Computed values

When HfTa14Nb (Cmmm, no. 65) is calculated with r2SCAN, the mean Bader basin volume (Hf) is 15.2 Å³, the mean Bader basin volume (Ta) is 18.5 Å³ and the mean Bader basin volume (Nb) is 17.4 Å³.
We ran r2SCAN+U on Fe8SiO12 (P2_1/m, no. 11) and found that its mean Bader basin volume (Fe) is 8.7 Å³, its mean Bader basin volume (Si) is 2.9 Å³ and its mean Bader basin volume (O) is 12.5 Å³.
We ran r2SCAN+rVV10 on NaBaBi (P-62m, no. 189) and found that its mean Bader basin volume (Na) is 11.5 Å³, its mean Bader basin volume (Ba) is 32.8 Å³ and its mean Bader basin volume (Bi) is 65.1 Å³.
When NOTT-400 (C16H8O10Sc2) is calculated with r2SCAN+rVV10, the mean Bader basin volume (Sc) is 8.5 Å³, the mean Bader basin volume (H) is 5.6 Å³, the mean Bader basin volume (C) is 9.5 Å³ and the mean Bader basin volume (O) is 16.9 Å³.
When PaTe2Br2 (C2/m, no. 12) is calculated with r2SCAN+rVV10, the mean Bader basin volume (Pa) is 20.7 Å³, the mean Bader basin volume (Te) is 37.4 Å³ and the mean Bader basin volume (Br) is 33.5 Å³.
When Sc5Sn4 (P6_3/mcm, no. 193) is calculated with r2SCAN, the mean Bader basin volume (Sc) is 13.2 Å³ and the mean Bader basin volume (Sn) is 35.4 Å³.
When ordered Mg0.75Zn0.25O (Cm, no. 8) is calculated with r2SCAN, the mean Bader basin volume (Mg) is 5.0 Å³, the mean Bader basin volume (Zn) is 10.8 Å³ and the mean Bader basin volume (O) is 17.1 Å³.
When Sr5GeSi2 (I4/mcm, no. 140) is calculated with r2SCAN, the mean Bader basin volume (Sr) is 23.5 Å³, the mean Bader basin volume (Ge) is 61.6 Å³ and the mean Bader basin volume (Si) is 40.5 Å³.